First-principles data

## O adsorbed on monolayer Ru on Re(0001)
PET-MAD (a learned potential) results
O adsorption energy at 1/4 ML: -3.61 eV
O adsorption energy from 1/4 to 1/2 ML: -3.37 eV
O adsorption energy from 1/2 to 1 ML: -2.34 eV
upright O vibration at 1/4 ML: 491 cm⁻¹

## oxygen adsorbed on +2%-strained Tc(0001) with a subsurface W layer
r²SCAN (VASP, four layers) results
O adsorption energy at 1/4 ML: -4.16 eV
O adsorption energy from 1/4 to 1/2 ML: -4.00 eV
O adsorption energy from 1/2 to 1 ML: -2.96 eV
change in work function at 1/4 ML: 0.18 eV
upright O vibration at 1/4 ML: 514 cm⁻¹

## a (10-13) grain boundary in Ru with Cl for its roomy atom and S for its tight atom
PET-MAD (a learned potential) results
segregation energy per defect: -0.86 eV
excess volume: 1.39 Å

## Si-site Ga at the junction of amorphous Ni0.50(Si,Ge)0.50 with Si0.5Ge0.5 (sample no. 1, layer 2, site no. 2, local environment: 2 Ge, 2 Si)
a tunnelling model on HSE06 (our DFT code, unrelaxed) results
log10 of the contact resistivity in Ω cm²: -9.29